First-principles data

With HSE06 + one-dimensional multiphonon theory, we obtain for an yttrium-for-tin substitution in cassiterite (stannic oxide) (total magnetic moment 2 μB for q = +1 and 1 μB for q = 0) (remark: the carrier changes its orbital on the way; from an extrapolated curve; other routes probably dominate; such values missed their lab check badly, and real capture can be far faster) a σn(T = 300 K) for direct multiphonon capture of an electron at a defect of charge +1 of 1.9e-22 cm², a σn(T = 150 K) for direct multiphonon capture of an electron at a defect of charge +1 of 2.3e-23 cm², a σn(T = 450 K) for direct multiphonon capture of an electron at a defect of charge +1 of 8.6e-22 cm², a nonradiative electron capture coefficient at 300 K, direct multiphonon emission, for a center initially in charge state +1 of 4.6e-15 cm³/s and an activation energy of the electron capture cross-section near 300 K, charge state +1 of 0.10 eV. With HSE06 + one-dimensional multiphonon theory, we obtain for a manganese-for-yttrium substitution in cubic yttria (Y site in a shell of 6 O, mean radius 2.28 Å, charge states 0 and -1 with net moments of 4 μB and 5 μB respectively) (remark: the carrier changes its orbital on the way; the host also self-traps holes; from an extrapolated curve; other routes probably dominate; such values missed their lab check badly, and real capture can be far faster) a direct nonradiative multiphonon hole capture cross section at T = 300 K, initial charge state -1 of 4.9e-17 cm², a direct nonradiative multiphonon hole capture cross section at T = 150 K, initial charge state -1 of 2.5e-17 cm², a direct nonradiative multiphonon hole capture cross section at T = 450 K, initial charge state -1 of 8.5e-17 cm², a nonradiative hole capture coefficient at 300 K, direct multiphonon emission, for a centre initially in charge state -1 of 3.4e-10 cm³/s and an apparent activation energy Eσ for hole capture at charge -1, from the cross-section near 300 K of 0.04 eV. With DD-r²SCAN + one-dimensional multiphonon theory with HSE06 coupling, we obtain for Si on Al's site in θ-Al2O3 in C2/m (on the Al site with 4 O neighbours at a mean 1.77 Å, net spin 0 μB at charge +1 and 1 μB at charge 0) (remark: one charge is never the lowest (negative U); from an extrapolated curve; other routes probably dominate; such values missed their lab check badly, and real capture can be far faster) a σn(T = 300 K) for direct multiphonon capture of an electron at a defect of charge +1 of 4.1e-15 cm². Calculations on Bi on Si's site next to interstitial N in diamond cubic Si in Fd-3m (net spin 0 μB at charge +2 and 1 μB at charge +1) with DD-r²SCAN + one-dimensional multiphonon theory with HSE06 coupling (remark: such values missed their lab check badly, and real capture can be far faster) yield a direct nonradiative multiphonon hole capture cross section at T = 300 K, initial charge state +1 of 7.3e-17 cm². With HISS + one-dimensional multiphonon theory with HSE06 coupling, we obtain for a copper-for-titanium substitution in anatase (titania) (total magnetic moment 2 μB for q = -1 and 1 μB for q = -2) (remark: a lower electronic state was found; from an extrapolated curve; other routes probably dominate; such values missed their lab check badly, and real capture can be far faster) a σn(T = 300 K) for direct multiphonon capture of an electron at a defect of charge -1 of 4.4e-21 cm². With HISS + one-dimensional multiphonon theory with HSE06 coupling, we obtain for a vacant oxygen site next to a nitrogen-for-oxygen substitution in monoclinic hafnia in P21/c (O sites: CN = 3 to Hf, d_avg = 2.08 Å, and CN = 3 to Hf, d_avg = 2.08 Å, M = 0 μB (q = +3), 1 μB (q = +2), metastable at q = +2) (remark: one charge is never the lowest (negative U); other routes probably dominate; depends on where the coupling is taken; such values missed their lab check badly, and real capture can be far faster) a σn(T = 300 K) for direct multiphonon capture of an electron at a defect of charge +3 of 1.7e-16 cm². Calculations on Bi on Zr's site in monoclinic ZrO2 in P21/c (net spin 1 μB at charge 0 and 0 μB at charge -1) with r²SCAN + one-dimensional multiphonon theory with HSE06 coupling (remark: one charge is never the lowest (negative U); other routes probably dominate; such values missed their lab check badly, and real capture can be far faster) yield a σn(T = 300 K) for direct multiphonon capture of an electron at a defect of charge 0 of 5.6e-24 cm². With r²SCAN + one-dimensional multiphonon theory with HSE06 coupling, we obtain for a silicon-on-carbon antisite next to a magnesium-for-silicon substitution in 4H-silicon carbide (hexagonal (h) Si site and quasicubic (k) C site, spin moment 2 μB (q = +2) and 1 μB (q = +1), metastable at q = +2) (remark: it has rearranged away from the named sites; one charge is never the lowest (negative U); depends on where the coupling is taken; such values missed their lab check badly, and real capture can be far faster) a direct nonradiative multiphonon hole capture cross section at T = 300 K, initial charge state +1 of 1.9e-17 cm².